Relaxed structures from a DFT study of Si(OEt)4 adsorbed on bare C54-TiSi2(001)

They can include metastable forms and reference structures, such as a clean host or a free molecule. Learned potentials proposed many of the starting structures, and made any amorphous part.

A slab (64 Si and 32 Ti atoms), relaxed in rev-vdW-DF2 with the first 48 atoms held:
96
Lattice="12.6175 0 0 -1.7729 12.5619 0 0 0 30.168" pbc="T T F"
Si 4.99 0.255 5.028
Ti 2.255 0.785 5.028
Si 12.138 1.314 5.028
Si 9.5 1.826 5.028
Ti 6.765 2.355 5.028
Si 4.03 2.885 5.028
Si 1.392 3.396 5.028
Ti 11.275 3.926 5.028
Si 8.541 4.455 5.028
Si 5.902 4.967 5.028
Ti 3.168 5.496 5.028
Si 0.432 6.026 5.028
Si 10.412 6.536 5.028
Ti 7.678 7.066 5.028
Si 4.942 7.595 5.028
Si 2.305 8.107 5.028
Ti -0.43 8.636 5.028
Si 9.453 9.166 5.028
Si 6.814 9.677 5.028
Ti 4.08 10.207 5.028
Si 1.344 10.736 5.028
Si -1.293 11.247 5.028
Ti 8.59 11.777 5.028
Si 5.855 12.306 5.028
Ti 0 0 7.167
Si 9.883 0.53 7.167
Si 7.244 1.041 7.167
Ti 4.51 1.571 7.167
Si 1.775 2.1 7.167
Si 11.755 2.611 7.167
Ti 9.02 3.141 7.167
Si 6.285 3.67 7.167
Si 3.647 4.181 7.167
Ti 0.912 4.71 7.167
Si 10.795 5.24 7.167
Si 8.157 5.751 7.167
Ti 5.422 6.281 7.167
Si 2.688 6.811 7.167
Si 0.049 7.322 7.167
Ti 9.932 7.852 7.167
Si 7.197 8.381 7.167
Si 4.559 8.892 7.167
Ti 1.825 9.421 7.167
Si -0.91 9.951 7.167
Si 9.069 10.462 7.167
Ti 6.334 10.992 7.167
Si 3.6 11.521 7.167
Si 0.961 12.032 7.167
Si 3.601 0.5 9.313
Si 0.944 0.991 9.341
Ti 10.818 1.57 9.3
Si 8.076 2.15 9.341
Si 5.419 2.642 9.314
Si 0.003 3.641 9.315
Si 9.964 4.132 9.341
Ti 7.221 4.711 9.299
Si 4.478 5.29 9.342
Si 1.821 5.78 9.313
Si 9.023 6.782 9.314
Si 6.367 7.272 9.34
Ti 3.623 7.852 9.3
Si 0.88 8.432 9.339
Si 10.841 8.922 9.315
Si 5.422 9.922 9.314
Si 2.767 10.412 9.342
Ti 0.026 10.992 9.3
Si 9.9 11.571 9.341
Si 7.243 12.062 9.315
Ti 6.308 0 9.394
Ti 2.711 3.141 9.393
Ti -0.886 6.281 9.395
Ti 8.132 9.422 9.393
Ti 8.484 0.827 11.444
Ti 0.534 2.313 11.446
Ti 4.886 3.967 11.445
Ti 9.554 5.455 11.445
Ti 1.287 7.106 11.444
Ti 5.958 8.594 11.446
Ti 10.312 10.249 11.446
Ti 2.36 11.737 11.443
Si 11.252 0.374 11.532
Si 5.78 1.512 11.458
Si 3.236 1.627 11.459
Si 10.383 2.769 11.53
Si 7.655 3.515 11.531
Si 2.184 4.652 11.459
Si -0.36 4.768 11.461
Si 6.783 5.907 11.53
Si 4.058 6.657 11.533
Si 11.201 7.794 11.46
Si 8.661 7.91 11.459
Si 3.187 9.047 11.533
Si 0.465 9.79 11.525
Si 7.609 10.935 11.461
Si 5.064 11.049 11.458
Si -0.406 12.188 11.531
